Calculated properties

Calculations on Ru_Al in corundum (Al2O3) (spin-polarized, total moment 1 μB at charge state 0 and 0 μB at charge state -1) with HISS (remark: such values missed their lab check) yield a Franck–Condon relaxation energy in charge state 0 after a vertical transition from charge state -1 of 1.15 eV, a S (q = 0, from the q = -1 geometry) of 13, a ħω_eff, charge state q = 0, along the 0/-1 configuration coordinate of 79 meV, a Franck–Condon relaxation energy in charge state -1 after a vertical transition from charge state 0 of 1.13 eV, a S (q = -1, from the q = 0 geometry) of 13 and a ħω_eff, charge state q = -1, along the 0/-1 configuration coordinate of 77 meV. With r2SCAN, we obtain for W_i in gallium nitride (GaN) (spin state with total moment 0 μB for defect charge +4 and 1 μB for defect charge +3, metastable form of the defect at charge +3) (remark: such values missed their lab check) a Franck–Condon relaxation energy in charge state +4 after a vertical transition from charge state +3 of 0.83 eV, a S (q = +4, from the q = +3 geometry) of 33, a ħω_eff, charge state q = +4, along the +4/+3 configuration coordinate of 22 meV, a Franck–Condon relaxation energy in charge state +3 after a vertical transition from charge state +4 of 0.83 eV, a S (q = +3, from the q = +4 geometry) of 34 and a ħω_eff, charge state q = +3, along the +4/+3 configuration coordinate of 21 meV. Calculations on a Mg_Si-Vac_N pair in β-Si3N4 (nitrogen site having 3 silicon neighbours, mean distance 1.74 Å, excess of spin-up over spin-down worth 1 μB at charge -2 and 0 μB at charge -3) with HSE06 (remark: the pair isn't bound at some charges; such values missed their lab check) yield a Franck–Condon relaxation energy in charge state -2 after a vertical transition from charge state -3 of 0.81 eV, a S (q = -2, from the q = -3 geometry) of 14, a ħω_eff, charge state q = -2, along the -2/-3 configuration coordinate of 50 meV, a Franck–Condon relaxation energy in charge state -3 after a vertical transition from charge state -2 of 0.80 eV, a S (q = -3, from the q = -2 geometry) of 13 and a ħω_eff, charge state q = -3, along the -2/-3 configuration coordinate of 52 meV. With HSE06, we obtain for a vacancy of Zn in InGaZnO4 (space group P2/m) (with its cations ordered, net spin 0 μB at charge 0 and 1 μB at charge -1, in a metastable form at charge 0) (remark: one charge is never the lowest (negative U); may be a broken-symmetry spin state; from an extrapolated curve; such values missed their lab check) a Franck–Condon relaxation energy in charge state 0 after a vertical transition from charge state -1 of 0.88 eV and a S (q = 0, from the q = -1 geometry) of 29. Calculations on Ni_Si in Si (spin-polarized, total moment 1 μB at charge state -1 and 2 μB at charge state -2) with HSE06 (remark: the spin is unsure; such values missed their lab check) yield a Franck–Condon relaxation energy in charge state -1 after a vertical transition from charge state -2 of 0.13 eV, a S (q = -1, from the q = -2 geometry) of 6.2, a ħω_eff, charge state q = -1, along the -1/-2 configuration coordinate of 21 meV, a Franck–Condon relaxation energy in charge state -2 after a vertical transition from charge state -1 of 0.13 eV, a S (q = -2, from the q = -1 geometry) of 6.6 and a ħω_eff, charge state q = -2, along the -1/-2 configuration coordinate of 20 meV. Calculations on C on O's site next to interstitial H in monoclinic HfO2 (space group P21/c) (on the O site with 3 Hf neighbours at a mean 2.08 Å, net spin 0 μB at charge +3 and 1 μB at charge +2, in a metastable form at charge +3) with r2SCAN (remark: it has rearranged away from the named sites; one charge is never the lowest (negative U); such values missed their lab check) yield a Franck–Condon relaxation energy in charge state +3 after a vertical transition from charge state +2 of 1.75 eV. With HISS, we obtain for Cu_i in alpha-quartz SiO2 (space group P3221, No. 154) (spin-polarized, total moment 0 μB at charge state +1 and 1 μB at charge state 0) (remark: one charge is never the lowest (negative U); from an extrapolated curve; such values missed their lab check) a Franck–Condon relaxation energy in charge state 0 after a vertical transition from charge state +1 of 1.68 eV. Calculations on Ta_Si in 4H-SiC (k configuration on the Si sublattice, M(q = +1) = 0 μ_B, M(q = 0) = 1 μ_B) with HISS (remark: such values missed their lab check) yield a Franck–Condon relaxation energy in charge state +1 after a vertical transition from charge state 0 of 0.41 eV, a S (q = +1, from the q = 0 geometry) of 9.9, a ħω_eff, charge state q = +1, along the +1/0 configuration coordinate of 35 meV, a Franck–Condon relaxation energy in charge state 0 after a vertical transition from charge state +1 of 0.37 eV, a S (q = 0, from the q = +1 geometry) of 9.3 and a ħω_eff, charge state q = 0, along the +1/0 configuration coordinate of 33 meV. With HISS, we obtain for Li_Ga in β-Ga2O3 (space group C2/m, No. 12) (gallium site having 4 oxygen neighbours, mean distance 1.84 Å, excess of spin-up over spin-down worth 2 μB at charge 0 and 1 μB at charge -1) (remark: such values missed their lab check) a Franck–Condon relaxation energy in charge state 0 after a vertical transition from charge state -1 of 1.36 eV, a S (q = 0, from the q = -1 geometry) of 32, a ħω_eff, charge state q = 0, along the 0/-1 configuration coordinate of 37 meV, a Franck–Condon relaxation energy in charge state -1 after a vertical transition from charge state 0 of 1.48 eV, a S (q = -1, from the q = 0 geometry) of 31 and a ħω_eff, charge state q = -1, along the 0/-1 configuration coordinate of 43 meV. Calculations on Vac_In in CuAu-I ordered In0.5Ga0.5As (spin-polarized, total moment 1 μB at charge state 0 and 2 μB at charge state -1) with HISS (remark: such values missed their lab check) yield a Franck–Condon relaxation energy in charge state -1 after a vertical transition from charge state 0 of 0.56 eV.